Crystal & Symmetry & Theory & Formation energy [eV/atom] \\
\hline
Al3 Hf4 Ti1 & Fmmm & optPBE-vdW & -0.26 \\